r2SCAN+rVV10 gives the reaction O-H* + Mo(cht)(CO)3 → O-Mo(CO)3(cht·H)* (Mo(cht)(CO)3 = tricarbonyl(cycloheptatriene)molybdenum) at a full inhibitor layer of acetic acid (bound by AcOH + OH* → C2H3O2* + H2O; 3.4 per nm²), less one molecule per cell, on amorphous SiO2 with 4.1 OH/nm² (in-plane cell area 1.45 nm²) (remark: one patch of a glass that a learned potential made; the slab has a lower form) a d_TS(H–C), reacting atoms of 1.37 Å, a d_TS(Mo–O), reacting atoms of 2.24 Å, a d_TS(O–H), reacting atoms of 1.21 Å and a d_TS(Mo–C), reacting atoms of 3.31 Å.